Simulation summary

Within LDA, a N(O) center (site 1 of 3) in InAlO3 (R3m) (doped with 4.76% nitrogen) is found to have a net spin moment of the cell of 1 μB and a largest spin moment on one atom of 0.494 μB.